DFT results

According to r2SCAN, a Ga atom (bonded to 4 O at 1.83 to 1.90 Å) in amorphous GaZnO_x (Ga/Zn = 2/1) (pristine structure from quench run 3) (remark: such values missed their lab check; a learned potential made the glass) has a quadrupole coupling C_Q of ⁷¹Ga of -12.3 MHz and a field-gradient asymmetry η of 0.39. According to r2SCAN, a Ga atom (bonded to 5 O at 1.86 to 2.00 Å) in amorphous InGaO_x (In/Ga = 1/2) (pristine structure from quench run 3) (remark: such values missed their lab check; a learned potential made the glass) has a quadrupole coupling C_Q of ⁷¹Ga of 10.6 MHz and a field-gradient asymmetry η of 0.86. At the LAK on r2SCAN geometries level, a Ga atom (bonded to 6 O; 3.61 Å from the defect) at an O vacancy with one H 4.0 Å away (charge +1; as H on metal; the missing O was bonded to 3 Ga; the metals nearest to the vacant site are Ga at 1.7 Å, Ga at 2.1 Å, Ga at 2.4 Å, Ga at 3.0 Å and Ga at 3.4 Å) in amorphous GaZnO_x (Ga/Zn = 5/1) (remark: such values missed their lab check; a learned potential made the glass; includes a lasting rearrangement of the glass) shows a quadrupole coupling C_Q of ⁷¹Ga of 19.3 MHz. At the LAK on r2SCAN geometries level, a Ga atom (bonded to 4 O; 3.44 Å from the defect) (the lower in coupling of 2 such) at an O vacancy with one H 2.2 Å away (charge -1; as H on metal; the missing O was bonded to 3 Ga; the metals nearest to the vacant site are Ga at 1.5 Å, Ga at 1.6 Å, Ga at 2.2 Å, In at 3.2 Å and Ga at 3.4 Å) in amorphous InGaO_x (In/Ga = 1/5) (remark: such values missed their lab check; a learned potential made the glass; metals trap two of the electrons, and in HSE06 such forms are almost never as stable as charge +1; the sign means little, as η is near 1) shows a quadrupole coupling C_Q of ⁷¹Ga of -8.5 MHz. According to LAK on r2SCAN geometries, a Ga atom (neighbours O at 1.87, 1.87, 1.91 and 2.01 Å; H at 1.80 Å; nearest metal In at 2.95 Å; 1.8 Å from the defect) at interstitial H (charge -1; as H on metal; nearest metals Ga at 1.8 Å, In at 1.9 Å, Ga at 2.8 Å, Ga at 3.0 Å and Zn at 3.2 Å) in amorphous oxide with a metal composition of In:Ga:Zn = 1:4:1 (remark: such values missed their lab check; a learned potential made the glass; usually not the lowest form at this charge) has a quadrupole coupling C_Q of ⁷¹Ga of 21.2 MHz and a field-gradient asymmetry η of 0.12. At the r2SCAN level, a Ga atom (bonded to 5 O; 2.42 Å from the defect) at interstitial H (charge +1; as a hydroxyl; nearest metals Ga at 2.4 Å, Ga at 2.4 Å, Ga at 2.6 Å, Ga at 2.7 Å and Ga at 3.4 Å) in am-Ga₂O₃ (remark: such values missed their lab check; a learned potential made the glass) shows a quadrupole coupling C_Q of ⁷¹Ga of 15.3 MHz and a field-gradient asymmetry η of 0.16. At the r2SCAN level, a Ga atom (bonded to 4 O; 3.11 Å from the defect) at an O vacancy (charge 0; the missing O was bonded to 2 Ga and 1 Zn; nearest metals Ga at 1.2 Å, Ga at 1.7 Å, Zn at 2.7 Å, Ga at 3.1 Å and Zn at 3.3 Å) in amorphous Ga-Zn oxide (Ga:Zn = 1:1) (remark: such values missed their lab check; a learned potential made the glass) shows a quadrupole coupling C_Q of ⁷¹Ga of 32.0 MHz and a field-gradient asymmetry η of 0.39. At the r2SCAN level, a Ga atom (bonded to 5 O at 1.86 to 2.33 Å) in amorphous oxide with a metal composition of In:Ga:Zn = 2:3:1 (pristine structure from quench run 4) (remark: such values missed their lab check; a learned potential made the glass) shows a quadrupole coupling C_Q of ⁷¹Ga of -9.4 MHz and a field-gradient asymmetry η of 0.82.